DFT results

Compound, System, Theory, Remark, Result
V_Ga near the Al2O3/In0.5Ga0.5As(001) interface with As termination, "8.3 Å into the In0.5Ga0.5As from interface 1, the upper As-terminated (001) face of In0.5Ga0.5As against Al2O3, at a site bonded to 4 As", HISS, one site in one model; a metastable level in HSE06; not converged with the cell's size; the same calculation in HSE06 missed its lab check, (-2/-3) charge transition level above the VBM of In0.5Ga0.5As 0.73 eV
an As vacancy near the interface of pseudomorphic In0.5Ga0.5As on InP(001), "9.6 Å into the In0.5Ga0.5As from interface 2, at a site bonded to 2 Ga + 2 In", TASK, one site in one model; one charge is only metastable; not converged with the cell's size; the same calculation in HSE06 missed its lab check, (-1/-2) charge transition level above the VBM of In0.5Ga0.5As 1.10 eV